First-principles data

At the BEEF-vdW level, ordered Ba0.5Ca0.5NbB4 (space group No. 71) shows a calculated band gap of 0.00 eV.

When unstrained Cu3SbS4 (famatinite, I-42m) is measured, the band gap is 0.74 eV (298 K). According to PBEsol, famatinite Cu3SbS4 (space group No. 121) (-2% uniaxial strain along [100]) has a calculated band gap of 0.00 eV.

According to HSE06, Zn2SnSiBiAs3 (space group No. 1) has a calculated band gap of 0.65 eV.

At the GW (G0W0 from r2SCAN) level, ordered Na0.5Li0.5AuF4 (space group No. 12) (+3.6% biaxial strain in the (001) plane, other dimensions held) shows a calculated band gap of 6.80 eV.